CdMgSeS (No. 156) by DD-r²SCANH with spin-orbit coupling → offset of the lowest direct gap above the band gap computed with DD-r²SCANH 0.00 eV
Lu2CdS4 (Fd-3m) by DD-r²SCANH with spin-orbit coupling → offset of the lowest direct gap above the band gap computed with DD-r²SCANH 0.00 eV
Ga2BaGeS6 (No. 1) by DD-r²SCANH with spin-orbit coupling → offset of the lowest direct gap above the band gap computed with DD-r²SCANH 0.11 eV
Ag3NSeO3 (No. 161) by DD-r²SCANH with spin-orbit coupling → offset of the lowest direct gap above the band gap computed with DD-r²SCANH 0.10 eV
calcite LuBO3 (R-3c) by DD-r²SCANH with spin-orbit coupling → offset of the lowest direct gap above the band gap computed with DD-r²SCANH 0.33 eV
PtSnO4 (I41md) by DD-r²SCANH with spin-orbit coupling → offset of the lowest direct gap above the band gap computed with DD-r²SCANH 0.09 eV
CaHf(BO3)2 (R-3) by DD-r²SCANH with spin-orbit coupling → offset of the lowest direct gap above the band gap computed with DD-r²SCANH 0.00 eV
Zn2Cd2Te3Se (No. 5) by DD-r²SCANH with spin-orbit coupling → offset of the lowest direct gap above the band gap computed with DD-r²SCANH 0.00 eV